Ru(0001) versus a-HfO₂, both bare, initial uptake of bis(ethylcyclopentadienyl)ruthenium with no inhibitor, P_prec = 10 Pa; transition-state theory on r²SCAN+rVV10 (no better than guessing on published processes) (remark: this method missed its lab check on sticking probabilities; first steps on ideal surfaces, not a film's selectivity; one patch of a glass that a learned potential made; this approach missed its lab check on selectivity; uptake on Ru(0001) may be too high; uptake on bare HfO2 may be too low); log10 of the adsorption rate ratio Ru(0001)/bare HfO₂ at 350 °C: 12.4